Computed values

r2SCAN+SOC gives C12H10CdN2O4 (I4122) a valence-band spin-splitting energy of 0.00 meV and a conduction-band spin splitting of 0.00 meV.
DFT (r2SCAN) gives Rh3IrZn4 (P4/mmm) a first-neighbor distance r(Rh–Zn) of 2.58 angstrom and a first-neighbor distance r(Ir–Zn) of 2.60 angstrom.
DFT (r2SCAN) gives Heusler Pd2MnAl a L* of 75, a CIELAB red-green coordinate a* of 5, a yellowness (b*) of 8 and a chroma (C*ab) of 10.
DFT (r2SCAN) predicts that NiTeS2 (R-3m) has a DOS at EF of 0.47 per eV per atom.
DFT (r2SCAN) gives Y2CSe (P63/mmc) a bulk modulus B of 104 GPa.
DFT (r2SCAN) gives Ta2MoPd (P4/mmm) an E_form of -0.20 eV per atom.
DFT (r2SCAN) gives Mg6PtCu5 (Cmmm) a modulus of elasticity in shear of 39.1 GPa, an E-modulus of 102 GPa, a transverse contraction ratio of 0.30, a density ρ of 5.98 g/cc, a bulk modulus −V(∂P/∂V) of 84.3 GPa and a universal anisotropy of 3.2.
DFT (r2SCAN) predicts that Co4Ga (I4/m) has a C11 of 257 GPa, a C12 of 130 GPa, a C13 of 162 GPa, a C33 of 242 GPa, a C44 of 124 GPa and a C66 of 99.4 GPa.